Formula, Method, Ta-C bond length to the leaving ligand in the reactant [Å], Total bond order to the leaving ligand (Wiberg-Mayer analysis), Relaxed bond stiffness (inverse compliance) of the bond being cleaved [N/m], "Σq_Bader over the atoms of the leaving ligand, reactant state [e]", Vertical electronic dissociation energy (unrelaxed fragments) [kJ mol⁻¹]
gas-phase reaction Ta(NEt)Me3 → Ta(NEt)Me2 + Me, PBE0-D3(BJ), 2.153, 0.88, 216, -0.52, 387